compound & space group & case & method & surface energy [J/m2] \\
\hline
La5Ge3 & P63/mcm & (10-12) surface & DFT-r2SCAN & 0.80 \\
Sn6PdPr2 & Cmmm, no. 65 & (130) face & DFT-r2SCAN & 0.80 \\
WCs2O4 & Fmm2, no. 42 & (111) face & r2SCAN+rVV10 & 0.26 \\
SrBi2O6 & P-31m & (10-11) surface & DFT-r2SCAN & 0.78 \\
ordered Sb2Se1.5S1.5 & P2_1/m, no. 11 & (10-2) face & r2SCAN+rVV10 & 0.29 \\
alpha-Na2S2 & P-62m, no. 189 & (11-22) face & r2SCAN+rVV10 & 0.46 \\
CeBaO3 & Imma, no. 74 & (100) face & DFT-r2SCAN & 0.91 \\
Mn15VNb15Si & R3m, no. 160 & (11-20) face, no spin & DFT-r2SCAN & 2.75 \\